Computed values

According to GGA-PBE, LiAg (space group P4/mmm, tetragonal) (remark: doubtful) has a D(E) averaged from about 0.4 eV below to about 0.4 eV above E$_{F}$ of 0.274 states/eV per atom.